formula & functional & remark & mean coordination by solid-angle shells & mean bond length by solid-angle shells [Å] \\
\hline
C$_{5}$Co$_{72}$Nb$_{6}$P$_{17}$ metallic glass & DFT-r2SCAN & a learned potential made the glass; the density missed its lab check & 11.641 & 2.493 \\